SiH3* on Br-precovered Mo(110), 6.2 Br nm⁻², 1.12 nm² cell
functional: RPBE//rev-vdW-DF2
remark: the same calculation in rev-vdW-DF2 missed its lab check on clean surfaces; an adsorbed state may be short-lived
formation energy ΔE_f with respect to gaseous SiH4 and H2: -0.69 eV
ΔE_ads relative to the clean surface (positive = weaker adsorption): 0.92 eV

CCC adsorbed on the (111) facet of CoSi2 with Si as the terminating layer
functional: r2SCAN+rVV10//rev-vdW-DF2
remark: the same calculation in rev-vdW-DF2 missed its lab check; the surface itself rearranges
formation energy ΔE_f with respect to gaseous CH4 and H2: 6.97 eV

Ru(cyclo[CH2CHCHCHCHCH])(CO)3 adsorbed on Ru(0001) precovered with 7.5 CO per nm², 1.59 nm² cell
functional: RPBE//rev-vdW-DF2
remark: the same calculation in rev-vdW-DF2 missed its lab check on clean surfaces
formation energy (reference phases: Ru(s), CH4(g), H2O(g), H2(g)): 14.33 eV

adsorbed IrI2 on Al/Ir-terminated IrAl(110)
functional: optB88-vdW//rev-vdW-DF2
remark: the same calculation in rev-vdW-DF2 missed its lab check
formation energy E_f with respect to solid iridium and gaseous HI and H2: -2.61 eV

SiCl2OCH(CH3)2 adsorbed on Si-terminated C54-TiSi2(111)
functional: optB88-vdW//rev-vdW-DF2
remark: the same calculation in rev-vdW-DF2 missed its lab check
formation energy relative to CH4(g), H2O(g), SiH4(g), HCl(g) and H2(g): -1.77 eV

Al(acac)(CH3)/Ni(111), acac: acetylacetonate
functional: optB88-vdW//rev-vdW-DF2
remark: the same calculation in rev-vdW-DF2 missed its lab check
formation energy (reference phases: Al(s), CH4(g), H2O(g), H2(g)): 2.04 eV

PF2O/Rh(111)
functional: RPBE//rev-vdW-DF2
remark: the same calculation in rev-vdW-DF2 missed its lab check
formation energy with H2O(g), PH3(g), HF(g) and H2(g) as reference species: -1.81 eV

fluorine interstitial (F_i) in a-InGaZnO4 quenched at a rate of 270 K/ps, at a site where it rests at charge -1 as a fluoride ion, with F bonded to Zn at 2.04 Å, In at 2.15 Å, Fermi level at the conduction band minimum, against ½F2
functional: DD-PBE0
remark: a learned potential made the glass; not checked against measurements; one site in one model
E_form, charge state -1: -3.99 eV

N_O in amorphous In-Zn oxide (In:Zn = 5:1), at an O site originally bonded to Zn at 2.04 Å, In at 2.27 Å, In at 2.32 Å, In at 2.43 Å, In at 2.53 Å, Fermi level at the conduction band minimum, against ½N2 and ½O2
functional: HSE
remark: a learned potential made the glass; not checked against measurements, and a related check on crystals missed; a single hole may be bound too weakly; one site in one model
E_form, charge state 0: 4.54 eV

O-vacancy defect near the interface between Si4O5N2 and Si(001), 4.7 Å into the amorphous Si4O5N2 from interface 1, at a site bonded to 2 Si, Fermi level at the VBM of Si, against O2 molecules
functional: HSE
remark: one site in one model; the defect moves or rebonds away from this site; probably a metastable form; not checked against measurements
E_form(q = +1): 6.45 eV

CN on a tetragonal MoSi2(110) surface terminated by both Mo and Si atoms
functional: rev-vdW-DF2
remark: this method missed its lab check
E_form (ref. CH4(g), NH3(g), H2(g)): 2.15 eV

nitrogen vacancy near the Al2O3/GaN(0001) interface, 1.5 Å into the GaN from interface 1, the Ga face, (0001), of GaN against Al2O3, at a site bonded to 4 Ga, Fermi level at the VBM of GaN, against N2 molecules
functional: r²SCAN
remark: one site in one model; the defect moves or rebonds away from this site; includes a wider rearrangement of the stack; not converged with the cell's size; not checked against measurements
E_form(q = +3): -0.85 eV

adsorbed SiHCl on Co/Si-terminated CoSi(100)
functional: optB88-vdW//rev-vdW-DF2
remark: the same calculation in rev-vdW-DF2 missed its lab check
E_form (ref. SiH4(g), HCl(g), H2(g)): -1.67 eV

N_O defect in amorphous Ga2O3, at an O site originally bonded to Ga at 1.86 Å, Ga at 1.86 Å, Ga at 1.91 Å, Fermi level at the conduction band minimum, against ½N2 and ½O2
functional: HISS
remark: a learned potential made the glass; not checked against measurements, and a related check on crystals missed; one site in one model
E_form, charge state -1: 2.92 eV

molecular O2 trapped interstitially in an amorphous In/Ga/Zn oxide, In:Ga:Zn = 5:1:6, at a site beside a void where it rests at charge 0 as a triplet O2 molecule, with O bonded to no metal, and O bonded to no metal, Fermi level at the conduction band minimum, against O2 gas
functional: HSE06 (relaxed in HSE06)
remark: a learned potential made the glass; not checked against measurements, and a related check on crystals missed; without dispersion; one site in one model
E_form, charge state 0: 0.78 eV
E_form, charge state -1: 0.08 eV
E_form, charge state -2: 0.30 eV

Nb(CH3O)4 adsorbed on Si-terminated NbSi2(10-12)
functional: r2SCAN+rVV10//rev-vdW-DF2
remark: the same calculation in rev-vdW-DF2 missed its lab check; some starts fell apart, so it may be short-lived
formation energy (reference phases: Nb(s), CH4(g), H2O(g), H2(g)): -0.16 eV

NH* on Ir(211) at a NH precoverage of 9.1 nm⁻², 1.09 nm² cell
functional: r2SCAN+rVV10//rev-vdW-DF2
remark: the same calculation in rev-vdW-DF2 missed its lab check on clean surfaces
formation energy ΔE_f with respect to gaseous NH3 and H2: 0.78 eV
ΔE_ads relative to the clean surface (positive = weaker adsorption): 1.23 eV

SiH2I on the Ni/Si-terminated NiSi(010) surface (b < a < c setting)
functional: r2SCAN+rVV10//rev-vdW-DF2
remark: the same calculation in rev-vdW-DF2 missed its lab check
E_form (ref. SiH4(g), HI(g), H2(g)): -2.03 eV

F_O in amorphous In-Ga-Zn-O (In:Ga:Zn = 2:1:2), at an O site originally bonded to Zn at 1.88 Å, Ga at 2.07 Å, In at 2.16 Å, In at 2.34 Å, Fermi level at the conduction band minimum, against ½F2 and ½O2
functional: HSE06 (relaxed in HSE06)
remark: a learned potential made the glass; not checked against measurements; one site in one model
E_form, charge state +1: -1.03 eV
E_form, charge state -1: 0.04 eV

one added water molecule (whole or as two hydroxyls) in amorphous In-Zn oxide (In:Zn = 2:1), at a site beside a void where it rests at charge 0 as two hydroxyls, with O bonded to In at 2.19 Å, In at 2.22 Å, In at 2.29 Å, and O bonded to In at 2.14 Å, In at 2.22 Å, In at 2.50 Å, Fermi level at the conduction band minimum, against water vapour
functional: HSE06 (relaxed in HSE06)
remark: a learned potential made the glass; not checked against measurements, and a related check on crystals missed; without dispersion; one site in one model
E_form, charge state 0: -0.61 eV

BHOH/W(110)
functional: optB88-vdW//rev-vdW-DF2
remark: the same calculation in rev-vdW-DF2 missed its lab check
E_form (ref. BH3(g), H2O(g), H2(g)): -3.03 eV

N-vacancy defect near the interface between Si3N4 and Si(001), 0.2 Å into the amorphous Si3N4 from interface 2, at a site bonded to 3 Si, Fermi level at the VBM of Si, against N2 molecules
functional: HISS
remark: one site in one model; a nearby site is lower; a lower state of another sort isn't counted; not checked against measurements
E_form(q = +1): 2.15 eV

Mo/N-terminated β-Mo2N(001) with adsorbed MoO(OH)Br2
functional: rev-vdW-DF2
remark: this method missed its lab check
formation energy (reference phases: Mo(s), HBr(g), H2O(g), H2(g)): -5.83 eV